Simulation summary

r2SCAN on r2SCAN+rVV10 geometries run on SiO2 glass of ordinary density modelled by the bond-switching method, one Cl2 molecule (remark: not checked against measurements; the glass is a bond-switching model) finished: solution energy at the lowest site (from the free gas, negative if bound, median over 5 cells) = -0.08 eV
r2SCAN+rVV10 run on amorphous-phase LaAlO3, one N2 molecule (remark: not checked against measurements; a learned potential made the glass; in some cells counted from a lower form of the glass) finished: solution energy at the lowest site (from the free gas, negative if bound, median over 5 cells) = 0.60 eV, solution energy at the lowest site with zero-point energy (from the free gas, negative if bound, median over 5 cells) = 0.66 eV
PBE0-D3(BJ) on r2SCAN+rVV10 geometries run on amorphous-phase Sc2O3, one Ar atom (remark: not checked against measurements; a learned potential made the glass) finished: solution energy at the lowest site (from the free gas, negative if bound, median over 5 cells) = 1.78 eV